Crystal & Space group & Case & Functional & Remark & Energy relative to the R-3c structure [meV/atom] \\
\hline
carbon dioxide (CO$_{2}$) & No. 136 & initial space group P42/mnm & GAM & doubtful: it includes the strain energy of another functional's geometry & -2.25 \\